Computed values

formula, space group, case, functional, remark, result
the product complex of the gas-phase ligand exchange ZrF4 + AlH(CH3)2 → ZrHF3 + Al(CH3)2F, -, singlet, ωB97X-D3(BJ), -, Zr–F separation for the bond that undergoes scission in the reaction 2.14 Å; Mayer bond order of the reaction's scissile Zr–F bond 0.39; Al–H separation for the bond that undergoes scission in the reaction 4.03 Å; Mayer bond order of the reaction's scissile Al–H bond 0.00; r(Zr–H) for the bond made in the reaction 1.83 Å; Mayer bond order of the Zr–H bond formed in the reaction 0.98
clean Mo(110), -, "reaction [C6H5N]H* + SiH3(NiPr2) → [C6H5N]SiH3* + HNiPr2 (SiH3(NiPr2) = (diisopropylamino)silane) at a full inhibitor layer of aniline (bound by aniline → C6H6N* + ½ H2; 2.6 per nm²), lateral cell area: 1.54 nm²", r²SCAN+rVV10, not checked against measurements, "reaction energy with the products still adsorbed, referenced to the separated reactants -0.49 eV; net reaction energy with reactants and products at infinite separation 0.12 eV"
monoclinic IGZO (InGaZnO₄), P2/m, "pair made of a silicon substitutional on gallium and an aluminum substitutional on gallium, Ga and Zn ordered in rows, charge +1, C1 but nearly Cs symmetry, local vibrational mode: the 3rd highest of 6", RPBE at r²SCAN's lattice, "its lab check passed, but had no case like this", harmonic vibrational wavenumber 800 cm-1
reaction Ir(CH3C(O)CHC(CH2)O)* → Ir* + CH3C(O)CHC(CH2)O* on Si-terminated IrSi(011) (axes b < a < c), -, -, r²SCAN+rVV10//rev-vdW-DF2, "the same calculation in rev-vdW-DF2 missed its lab check; the surface itself rearranges; the barrier may be too low, as DFT didn't follow the whole path; DFT didn't follow the whole path", E_a from the adsorbed reactant 1.36 eV
clean (110) surface of NiAl, -, "reacted acetic acid (split into C2H3O (on Al and Ni) and OH (on Al and Ni)), adsorbate coverage of 1.08 per nm²", r²SCAN on r²SCAN+rVV10 geometries, other products may be lower, Φ (with adsorbate) 4.16 eV
gaseous HfH(vinyl)3, -, name: hydridotrivinylhafnium, ωB97X-D3(BJ), -, Hirshfeld partial charge on hafnium 0.58 e; Hirshfeld charge q of the H atom bonded only to the central Hf -0.21 e; Hirshfeld charge on each vinyl ligand -0.13 e
unmodified (1̄11) face of monoclinic-phase HfO₂, -, "ligand transfer O* + NbCl5 → O-NbCl4* + Cl*, which hands Cl to a top Hf atom (originally bonded to 6 O), lateral cell area of 1.31 nm²", transition-state theory on rev-vdW-DF2//r²SCAN+rVV10, not checked against measurements; a higher saddle may lie on the way, "log10 of the rate coefficient in s⁻¹ for crossing the activation barrier from the adsorbed state, 150 °C 7.7; log10 of the rate coefficient in s⁻¹ for crossing the activation barrier from the adsorbed state, 250 °C 8.6; log10 of the rate coefficient in s⁻¹ for crossing the activation barrier from the adsorbed state, 350 °C 9.2"
a-SiO₂ (4.1 OH/nm²), -, "band of the antisymmetric C-H stretch of CH3 bonded to C (4 modes per cell) at the reacting site after the step O-H* + O-Hf(NEtMe)3* → (O)2Hf(NEtMe)2* + HNEtMe (earlier: Hf(NEtMe)4 binds at O-H and loses NEtMe as HNEtMe), lateral cell size 1.5 nm²", DFT (PBEsol), "such values missed their lab check in r2SCAN+rVV10; one small patch, and a learned potential made the glass; the product may have lower forms", intensity-weighted band centre (harmonic) 3033 cm-1
the reaction Si2H6* → 2 SiH3* on Si-terminated NiSi2(111) precovered with 3.3 acac per nm², -, "1.54 nm² cell, acac: acetylacetonate", optB88-vdW//rev-vdW-DF2, the same calculation in rev-vdW-DF2 missed its lab check on clean surfaces' barriers, "E_a from the adsorbed reactant 1.39 eV; reverse reaction barrier with respect to separately adsorbed products 2.01 eV; apparent activation barrier, referenced to the gas-phase reactant 0.94 eV"
amorphous Ta₂O₅ surface with an OH density of 4.7 nm⁻², -, "reaction O-H* + Hf(NO3)4 → O-Hf(NO3)3* + HNO3, 1.27 nm² surface unit cell, gas-phase pressure of 10 Pa", transition-state theory on ωB97M-V//r²SCAN+rVV10, r2SCAN+rVV10 missed its lab check on sticking probabilities; one patch of a glass that a learned potential made; the saddle may be that of another motion; the slab has a lower form, "log10 of the net rate per site in s⁻¹ at 150 °C, for this reaction in the absence of competing ones -3.1; log10 of the net rate per site in s⁻¹ at 250 °C, for this reaction in the absence of competing ones 0.1; log10 of the net rate per site in s⁻¹ at 350 °C, for this reaction in the absence of competing ones 2.3; log10 of the net rate per site in s⁻¹ at 450 °C, for this reaction in the absence of competing ones 3.6"
bare W(110) versus methylated amorphous SiO₂ (SiOCH model) with 2.8 Si-CH₃ per nm² and 1.4 OH per nm², -, "initial uptake of pentakis(dimethylamido)tantalum after the inhibitor acetic acid (100 Pa; a layer with a one-molecule gap in each cell wherever it stays, which leaves SiOCH with none), partial pressure of the precursor: 10 Pa", transition-state theory on optB88-vdW//r²SCAN+rVV10 (no better than guessing on published processes), "r2SCAN+rVV10 missed its lab check on sticking probabilities; first steps on ideal surfaces, not a film's selectivity; one patch of a glass that a learned potential made; the slab may have a lower form; this approach missed its lab check on selectivity; uptake on W(110) is rough", log10 of the ratio of the uptake rate on W(110) to that on SiOCH at 150 °C -81.0; log10 of the ratio of the uptake rate on W(110) to that on SiOCH at 250 °C -67.4; log10 of the ratio of the uptake rate on W(110) to that on SiOCH at 350 °C -58.2
hydrogenated amorphous silicon carbonitride (SiCN:H) with 21% H (modelled as Si46N32C26H28), -, "reaction Si-H + HF → Si-F + H2 of one molecule with one Si-H bond, at one 1.48 Å bond picked for a low product, with the attacked Si bonded to 1 H and 3 N, and the leaving H to 1 Si, at the transition state", r²SCAN+rVV10, the glass is a bond-switching model, "imaginary frequency ν‡ with the rest of the glass network frozen 748 cm-1; distance of the departing hydrogen atom from the attacked silicon atom 1.67 Å; Si–F distance (attacked atom to the molecule's F) 2.07 Å; F–H distance (F from the molecule, H the transferred atom) 1.18 Å; H···H separation (leaving atom to transferred atom) 0.98 Å"
scandium-doped tetragonal Hf₀.₅Zr₀.₅O₂ (space group P42/nmc) with Sc on 6.25% of its cation sites and compensating vacancies on 1.56% of its O sites, -, "film constrained in plane to the (111) net of the polar phase, biaxially strained by +3%, own lowest-energy orientation, alloy modeled by one Hf₁₅Zr₁₅Sc₂O₆₃ SQS", r²SCAN+rVV10, "the tetragonal cell is distorted, and is tetragonal only on average", average volume per cation 34.08 Å^3; mean of the two in-plane normal stresses (positive in tension) 4.3 GPa
diamond-cubic germanium, Fd3̄m, "pair made of a fluorine interstitial defect and a vacancy, overall spin moment 0 μB when the defect charge is +1, 1 μB when it is 0", hybrid DFT (HSE06), such energies were too low in their lab check, "photon energy of vertical emission on electron capture at charge +1, if radiative 0.58 eV; vertical hole photoionization energy of the defect in charge state +1 0.22 eV"
bare RuAl(110), -, "O atom (in Cl2MoO2; bonded to Mo, and to Al and 2 Ru of the surface) of reacted MoO2Cl2 (split into Cl2MoO (on Al and Ru) and O (on Al and Ru)), coverage 1.00 per nm²", r²SCAN+rVV10, other products may be lower, "length of the O–Mo bond 2.21 Å; r(O_ads–Al_surf) 1.80 Å; shortest O–Ru bond length to the surface 2.08 Å; length of the longest bond from oxygen to surface ruthenium 2.23 Å; height along the surface normal, measured from the adsorbate-free slab's topmost heavy atom 1.2 Å"
amorphous Ga-Zn mixed oxide with a molar Ga-to-Zn ratio of 2:1, -, "11 O atoms (those within 4 Å of the defect) at an O vacancy (charge +2; the missing O was bonded to 2 Ga and 2 Zn; nearest metals Ga at 1.8 Å, Zn at 2.3 Å, Zn at 2.6 Å, Ga at 2.6 Å and Zn at 3.0 Å)", DFT (r2SCAN), "not checked against measurements; a learned potential made the glass; includes a lasting rearrangement of the glass; without the cell's charged background, about 0.2 eV higher per unit of positive charge", "mean O 1s ΔBE (initial state, same atoms, defective minus defect-free) 0.44 eV"
gaseous cyclo[C(CH3)(SiH3)CHCHCHCH], -, -, PBE0-D3(BJ), -, upper end of the Si-H bond length range 1.49 Å
perovskite phase of NaTaO₃, -, "(001) epilayer, -2% equibiaxial strain, Pnma, pseudocubic axes chosen so that a ≤ b", r²SCAN+rVV10, this method missed its lab check; r2SCAN+rVV10 missed a lab check of how strain shifts anatase's soft mode; the soft mode is very sensitive to the pseudopotentials, "soft TO mode frequency for E ∥ a 111 cm-1; frequency of the soft mode polarized along b 111 cm-1; soft-mode frequency along the c axis 47 cm-1; a-axis soft-mode contribution normalized to the a-axis ionic dielectric constant 0.24; relative contribution of the soft mode to the lattice dielectric constant along b 0.24; soft-mode fraction of the ionic dielectric tensor component ε_ion,cc 0.89"
"Ti(OMe)4 adsorbed on hydroxylated α-Al2O3(0001), with 15.3 bridging OH per nm²", -, "intact molecule, surface coverage 0.73 nm^-2", ωB97M-V//r²SCAN+rVV10, "not checked against measurements; counts from the monomer, though the vapour can be largely dimers", adsorption energy (negative if bound) -1.40 eV
isolated neutral C–Na atom pair, -, "lowest state found, V(r)/(Z_1Z_2e²/4πε_0r)", scalar-relativistic r²SCAN, not checked against measurements, screening function at an interatomic distance of 1.3 Å 0.00882; screening function at an interatomic distance of 1.4 Å 0.00618; screening function at an interatomic distance of 1.5 Å 0.00334; screening function at an interatomic distance of 1.6 Å 0.000982; screening function at an interatomic distance of 1.8 Å -0.00232; screening function at an interatomic distance of 2 Å -0.00418
gaseous SnClI2, -, name: chlorodiiodotin, r²SCAN-D4//ωB97X-D3(BJ), not checked against measurements, ionisation energy (vertical) 8.56 eV; adiabatic ionization potential 8.05 eV; electron affinity (adiabatic) 3.83 eV
5-layer stack of WSe2 in AbA BcB AbA BcB CbC stacking, -, "stacking listed bottom to top, anions in uppercase", DFT (LDA), not checked against measurements, change in average atomic-site electrostatic potential from layer 1 to layer 2 (numbered from the bottom up) -49.5 mV; change in average atomic-site electrostatic potential from layer 2 to layer 3 (numbered from the bottom up) 60.5 mV; change in average atomic-site electrostatic potential from layer 3 to layer 4 (numbered from the bottom up) -62.0 mV; change in average atomic-site electrostatic potential from layer 4 to layer 5 (numbered from the bottom up) -14.4 mV
In-substituted perovskite SrTiO₃ (1 In_Ti + 1 H_i per 8 f.u.), -, "stress-free P1 structure, lowest-energy arrangement identified", r²SCAN+rVV10, not checked against measurements, effective number of neighbours coordinating titanium 5.5; greatest distance of any Ti atom from its ideal site 0.18 Å; mean distance between indium and its coordinating neighbours 2.126 Å; minimum bond length around In 2.109 Å; effective number of neighbours coordinating indium 6; greatest distance of any In atom from its ideal site 0.05 Å
amorphous In-Zn mixed oxide with a molar In-to-Zn ratio of 1:2, -, "Zn atom (bonded to 4 O; 3.87 Å from the defect) at an O vacancy (charge +2; the missing O was bonded to 3 In and 2 Zn; nearest metals Zn at 2.2 Å, In at 2.4 Å, In at 2.4 Å, Zn at 2.4 Å and In at 2.6 Å)", LAK on r²SCAN geometries, such values missed their lab check; a learned potential made the glass, C_Q (e²qQ/h) of ⁶⁷Zn 31.9 MHz
nitrided SiO₂ on the (0001) and (000-1) faces of 4H-SiC, -, O atom (bonded to 2 Si at 1.62 to 1.63 Å with an angle of 124°; 0.9 Å into the amorphous SiO2 from the interface at the Si face (0001) of 4H-SiC) in a stack, HSE06 ΔSCF, atoms' shifts narrowly missed their lab check; one small model of the interface, O 1s chemical shift from the average binding energy in the bulk-like region of the amorphous SiO₂ -0.80 eV
gaseous Ta(NtBu)(NEtMe)2, -, name: (tert-butylimido)bis(ethylmethylamido)tantalum, ωB97X-D3(BJ), -, minimum Ta–N distance between central atom and ligand 1.773 Å; longest Ta(center)–N(ligand) distance 2.004 Å; smallest N–Ta–N bond angle 114 deg; largest N–Ta–N bond angle 126 deg
substitutional N on the O site in amorphous In-Ga-O (In:Ga = 1:2), -, "E_F − E_CBM = 0, vs. ½N₂ and ½O₂", DFT (r2SCAN), "a learned potential made the glass; not checked against measurements, and a related check on crystals missed", "formation energy standard deviation among defect sites, charge +1 0.42 eV; formation energy standard deviation among defect sites, charge -1 0.40 eV"
"HfO₂ in the polar orthorhombic Pca2₁ phase with Al on 12.5% of the cation sublattice, layered by filling adjacent cation planes ⊥ b in turn, and charge-compensating vacancies on 3.12% of O sites", -, "Hf₂₈Al₄O₆₂ cell relaxed to zero stress, spatially uniform P reversal passing through the tetragonal configuration", DFT (LDA), not checked against measurements; the tetragonal structure is distorted, "ferroelectric switching barrier 75.5 meV per formula unit; relative energy of the reversed state (initial state = 0, dopants not redistributed) 50.5 meV per formula unit; ½ΔP on switching, c-axis component 45.1 μC cm⁻²"
polar orthorhombic (Pca21) HfO2 with Mg on 6.25% of the cation sites and compensating vacancies on 3.12% of the O sites, -, "(001) film at +2% biaxial strain, one quasi-random Hf30Mg2O62 cell", r²SCAN+rVV10, -, mean Born effective charge on Mg atoms 2.26 e; mean Born effective charge on Hf atoms 5.13 e; mean Born effective charge on O atoms -2.55 e
hexagonal LaPd₅, P6/mmm, DFT-r2SCAN optimised crystal structure, r²SCAN + spin-orbit coupling, -, "resistivity–mean free path product for transport along a, constant-λ approximation 15.6 ×10⁻¹⁶ Ω m²; ρλ along the c axis at constant λ 8.42 ×10⁻¹⁶ Ω m²; ρ_0λ from the directionally averaged conductivity in the constant-mean-free-path approximation 12.2 ×10⁻¹⁶ Ω m²"
amorphous Ga-Zn mixed oxide with a molar Ga-to-Zn ratio of 1:2, -, "O atom (bonded to 4 Zn; 2.80 Å from the defect) at interstitial H (charge +1; as a hydroxyl; nearest metals Zn at 2.5 Å, Zn at 2.5 Å, Zn at 2.5 Å, Zn at 2.9 Å and Ga at 2.9 Å)", DFT (r2SCAN), "not checked against measurements; a learned potential made the glass; without the cell's charged background, about 0.2 eV higher per unit of positive charge; with the core hole its sign may differ", initial-state O 1s core-level binding energy shift relative to the O average in the defect-free film 0.06 eV; defect-induced initial-state shift in the O 1s binding energy of the same atom -0.05 eV
isolated neutral B–Pt atom pair, -, lowest-energy spin-unrestricted solution found, scalar-relativistic PBE0, unlike r2SCAN's, net number of unpaired electrons at 0.2 Å 1; net number of unpaired electrons at 0.25 Å 1